Computed values

Calculations on cubic Hf3SiO8 (#215) (constrained to the Hf3TiO8 lattice) with PBE yield a bulk elastic modulus of 207 GPa. Calculations on L12 Pt3Al with PBE yield a bulk elastic modulus of 222 GPa.